First-principles data

Within DFT (r2SCAN), In5CoSc (space group P4/mmm, no. 123) is found to have a B_0 of 81 GPa.